{"formula": "(001)-oriented IrSn₄ surface", "sg": "Ccce, orthorhombic", "case": "6.3 Å film", "xc": "PET-OMat-S (machine-learned potential)", "surface energy [J/m2]": 0.76}
{"formula": "HfTi2", "sg": "C2/m", "case": "(100) surface, 10.6 Å film", "xc": "MACE-MPA-0 (machine-learned potential)", "surface energy [J/m2]": 1.95}